At the HSE12s level, V5B2P [I4/mcm] shows an average DOS within approximately ±0.4 eV of the Fermi level of 0.234 states/eV per atom.

According to PBEsol, HfZr9Ga6O2 [C2/m] (pair in the middle configuration) has an average DOS within approximately ±0.4 eV of the Fermi level of 0.611 states/eV per atom and a pair interaction energy (negative = attractive) of 0.005 eV.

According to HSE06, Sn substituting for In (site 2 of 2) in Pt4Pd5In4 [P-1] (1 in every 8 substituted) has an average DOS within approximately ±0.4 eV of the Fermi level of 0.339 states/eV per atom.

According to PBEsol, SrCa2Cu9 [C2/m] has an average DOS within approximately ±0.4 eV of the Fermi level of 0.438 states/eV per atom.

At the r²SCAN level, Zn substituting for Mn in B2 NiMn (with 6.25% zinc) shows an average DOS within approximately ±0.4 eV of the Fermi level of 0.498 states/eV per atom, a spin polarisation of the electronic states near the Fermi level of -37.61 %, a total spin magnetic moment of the cell of 70.19 μ_B and a maximum atom-resolved spin moment of 3.758 μ_B.

At the r2SCAN+D3(BJ)-ATM level, the neutral Au vacancy in PtAu [P4/nmm] (cell size N_atoms = 36) shows an average DOS within approximately ±0.4 eV of the Fermi level of 0.838 states/eV per atom.

According to PBEsol, Si substituting for Ti in CsCl-type TiRu (1 in every 16 substituted) has an average DOS within approximately ±0.4 eV of the Fermi level of 0.270 states/eV per atom.

At the GAM level, Se substituting for S in a sheet of NbS2 (1 in every 24 substituted) shows an average DOS within approximately ±0.4 eV of the Fermi level of 0.321 states/eV per atom.

According to MS-B86bl, Sn substituting for In in La3Ir8In [R3m] (1 in every 4 substituted) has an average DOS within approximately ±0.4 eV of the Fermi level of 0.911 states/eV per atom.

At the rVV10 level, Bi substituting for S (site 4 of 4) in TaWS4 [R3m] (1 in 16) shows an average DOS within approximately ±0.4 eV of the Fermi level of 0.302 states/eV per atom.

At the HSE12 level, Ba2Ti6O13 [C2/m] shows an average DOS within approximately ±0.4 eV of the Fermi level of 0.063 states/eV per atom.

According to TASK, HfGeSe4 [I41/a] has an average DOS within approximately ±0.4 eV of the Fermi level of 0.172 states/eV per atom.

At the rMS-RPBEl level, a neutral Ni-on-Sc antisite in ScIrNiIn [F-43m] (32-atom cell) shows an average DOS within approximately ±0.4 eV of the Fermi level of 0.605 states/eV per atom.

According to TASK, TaMnIrRh [I-4m2] has an average DOS within approximately ±0.4 eV of the Fermi level of 0.530 states/eV per atom and a maximum atom-resolved spin moment of 3.964 μ_B.

According to r²SCAN, Cu substituting for Ta in C15 TaCr2 (1 in every 8 substituted) has an average DOS within approximately ±0.4 eV of the Fermi level of 0.755 states/eV per atom.

According to HSE03, Li substituting for Ca in Ca2MgCu3Sn4 [C222] (1 in every 6 substituted) (remark: doubtful: this method may have relaxed the cell to another structure than the given one) has an average DOS within approximately ±0.4 eV of the Fermi level of 0.313 states/eV per atom.